compound & space group & theory & result \\
\hline
C13H13Cl3CuN4O2 & P-1 & r2SCAN+rVV10 & volume 10.4 Å³ per atom \\
triclinic ScSeS & No. 2 & GW (G0W0@r2SCAN) & computed band gap 2.17 eV \\
tetragonal ZnNiGeO$_4$ & No. 91 & r2SCAN+U & mean electron mass 0.31 electron masses \\
orthorhombic Cu$_2$MgO$_4$ & No. 57 & HSE06 & computed least direct gap 2.03 eV; computed band gap with spin-orbit coupling 1.93 eV \\